Compound, Space group, Case, Theory, Remark, Result
amorphous InGaZnO4 of low density (4.75 g/cm³), -, "O atom (neighbours Ga at 1.83 Å (which has 4 O), Ga at 1.93 Å (5 O), Ga at 1.99 Å (5 O); 2.71 Å from the defect) at an O vacancy (charge +2; the missing O was bonded to 1 In and 2 Ga; nearest metals In at 2.0 Å, Ga at 2.7 Å, Ga at 3.0 Å, Ga at 3.2 Å and Ga at 3.7 Å)", LAK ΔSCF on r²SCAN geometries, "not checked against measurements; a learned potential made the glass; includes a lasting rearrangement of the glass; without the cell's charged background, about 0.2 eV higher per unit of positive charge", O 1s core-level binding energy shift relative to the O average in the defect-free film 0.24 eV
wurtzite ZnO, P63mc, "Ga on Zn's site next to Na on Zn's site, charge 0, atom: O with 1 Ga at 1.83 Å, 2 Zn at 1.97 to 1.98 Å and 1 Na at 2.21 Å, 1.8 Å from the defect", r²SCAN ΔSCF, such values missed their lab check, O 1s core-level shift relative to the perfect crystal 0.15 eV; initial-state contribution to the O 1s core-level shift relative to the perfect crystal -0.08 eV; final-state relaxation contribution to the O 1s BE shift from the perfect-lattice value 0.23 eV
α-quartz SiO2, P3221, "P on Si's site next to interstitial O, charge +1, atom: O with 1 O at 1.47 Å and 1 P at 1.58 Å, part of the defect", r²SCAN ΔSCF, "such values missed their lab check; less sure, as charge may have moved towards the hole", O 1s core-level shift relative to the perfect crystal 3.22 eV; final-state relaxation contribution to the O 1s BE shift from the perfect-lattice value -0.69 eV
a-InGaZnO (In:Ga:Zn = 2:1:1), -, "O atom (neighbours Zn at 2.01 Å (which has 4 O), In at 2.17 Å (5 O), In at 2.19 Å (5 O), In at 2.42 Å (5 O); 2.49 Å from the defect) at an O vacancy holding two H (charge 0; as two H on metals; the missing O was bonded to 2 In and 2 Zn; nearest metals Zn at 2.0 Å, In at 2.1 Å, In at 2.2 Å, Zn at 2.5 Å and Zn at 3.4 Å)", r²SCAN ΔSCF, not checked against measurements; a learned potential made the glass, O 1s core-level binding energy shift relative to the O average in the defect-free film -0.21 eV
amorphous In-Zn oxide (In:Zn = 1:1), -, "O atom (neighbours Zn at 1.93 Å (which has 4 O), Zn at 1.99 Å (4 O), In at 2.10 Å (6 O), In at 2.24 Å (6 O)), defect-free, quenched sample 4", r²SCAN ΔSCF, not checked against measurements; a learned potential made the glass, O 1s core-level binding energy shift relative to the O average in the defect-free film 0.47 eV
amorphous HfO2 film on amorphous Al2O3, -, O atom (bonded to 1 Al at 1.75 Å and 2 Hf at 2.01 to 2.56 Å; 3.1 Å from the defect's centre; 1.3 Å into the amorphous Al2O3 from the interface) at an O vacancy (charge 0; 0.5 Å into the amorphous Al2O3 from the interface) in a stack, PBEsol ΔSCF on HSE06 geometries, atoms' shifts narrowly missed their lab check; one small model of the interface; the band offset between the layers probably has the wrong sign, "ΔEB(O 1s) referenced to the average line position inside the a-HfO2 layer without the defect 0.08 eV; ΔE_init(O 1s) relative to the mean binding energy inside defect-free a-HfO2 -0.16 eV; ΔBE(O 1s), final-state component, w.r.t. avg. BE inside defect-free a-HfO2 0.24 eV"
La-doped HfO2/SiO2 bilayer on the Si(001) substrate, -, O atom (bonded to 4 Hf at 2.16 to 2.44 Å; 5.3 Å into the amorphous HfO2 from the SiO2/HfO2 interface nearest the channel's lower face) in a stack, PBEsol ΔSCF on HSE06 geometries, atoms' shifts narrowly missed their lab check; one small model of the interface; includes this model's interface dipole, O 1s binding energy minus its mean inside the amorphous SiO2 on the top side of the channel -1.71 eV; initial-state contribution to the O 1s core-level shift relative to the mean line position inside the amorphous SiO2 on the upper face of the channel -0.27 eV; O 1s final-state shift vs. the mean peak position inside the a-SiO2 on the channel's top face -1.44 eV
uncovered (110) face of molybdenum, -, "O atom (in Cl3MoO; bonded to Mo) of the adsorbed product of the step MoOCl4 → MoOCl3* + Cl*, adsorption density 0.89 nm⁻²", r²SCAN ΔSCF on r²SCAN+rVV10 geometries, not checked against measurements; the product may have lower forms, "BE(O 1s) + Φ(adsorbate-free surface) − BE(O 1s, O bonded to Mo in MoOCl4 gas) -4.97 eV; initial-state term of ΔEB(O 1s) relative to O attached to Mo in MoOCl4 gas, after adding the work function Φ of the adsorbate-free surface -2.18 eV; final-state contribution to the O 1s core-level shift relative to O bonded to Mo in gas-phase MoOCl4, with the work function of the adsorbate-free surface added -2.79 eV"
a-InGaZnO (In:Ga:Zn = 1:1:2), -, "O atom (neighbours Ga at 1.88 Å (which has 4 O), In at 2.09 Å (6 O), In at 2.16 Å (5 O); 2.43 Å from the defect) at interstitial H (charge -1; as H on metal; nearest metals Ga at 1.6 Å, Ga at 2.4 Å, In at 2.4 Å, Zn at 2.5 Å and Zn at 3.2 Å)", HSE06 ΔSCF on r²SCAN geometries, "not checked against measurements; a learned potential made the glass; usually not the lowest form at this charge; without the cell's charged background, about 0.2 eV higher per unit of positive charge", O 1s core-level binding energy shift relative to the O average in the defect-free film -0.63 eV